First-principles data

Compound; Space group; Case; Method; Remark; Result
monoclinic In₃GaAl₃P₇; Cm; neutral vacancy on the P sublattice (VP) (site 7 of 7), 42-atom cell; DD-r2SCANH; -; "calculated widest gap near the Fermi level 0.372 eV; calculated gap between filled and empty levels 0.000 eV"
tetragonal IrAu₈; I4/mmm; -; PET-MAD-S 1.6 (machine-learned potential); -; volume 17.2 Å³ per atom
trigonal In₂Bi₂Se₅; P3̄m1; -; r2SCAN+D3(BJ); -; calculated gap between filled and empty levels 0.000 eV
Sc2CS; P63/mmc; (11-20) surface, 3.4 Å film; r2SCAN+rVV10; -; calculated band gap 1.64 eV
tetragonal Ti₂NiSi₂; P4/mbm; -; r2SCAN meta-GGA; -; volume 13.7 Å³ per atom
tetragonal PdPtGe(100) surface; P4/nmm; 3.8 Å film; MS-B86bl; doubtful: it includes the strain energy of another functional's geometry; surface energy 1.29 J/m²
Co2CuAl3; P4/mmm; -; HSE06 hybrid DFT; -; calculated band gap 0.00 eV
tetragonal CrPd₂Au; P4/mmm; -; HSE06 hybrid DFT; -; calculated band gap 0.00 eV
orthorhombic Pb₄SnSe₂Te₃(010) surface; Imm2; 9.5 Å film; HSE06 hybrid DFT; -; "mean distance to the nearest neighbour 3.007 Å; distance between the film's outermost nuclei 6.429 Å; shortest distance between two atoms 2.849 Å"
tetragonal MgTiRh₄Zn₂; P4/mmm; Cd incorporated on the Zn sublattice (CdZn) (site 1 of 2), 1 in 8; WC; doubtful: it includes the strain energy of another functional's geometry; substitution energy 1.11 eV
triclinic NbSe₂Cl₂; P1̄; Ti incorporated on the Nb sublattice (TiNb), 1 in 6; MS0; -; "net spin moment of the cell 1 μB; largest spin moment on one atom 0.488 μB"
monoclinic KTaS₅; P2₁/c; neutral vacancy on the K sublattice (VK) (9-fold site), 56-atom cell; HSE06 hybrid DFT; -; "calculated widest gap near the Fermi level 2.349 eV; calculated gap between filled and empty levels 0.000 eV"